PBEsol predicts that NaCl-type CsBr has a max. Γ phonon freq. (computed cell) of 72.60 1/cm.

SevenNet-0 (machine-learned potential) predicts that KTlOSe (space group Pmm2) has a max. Γ phonon freq. (computed cell) of 354.4 1/cm.

GFN1-xTB (tight binding) predicts that In2Ga2P2SbAs (space group #156) (1/1 SL) has a max. Γ phonon freq. (computed cell) of 351.2 1/cm.

MACE-MPA-0 (machine-learned potential) gives Mg3AsP (space group #156) (1/1 SL) a max. Γ phonon freq. (computed cell) of 309.1 1/cm.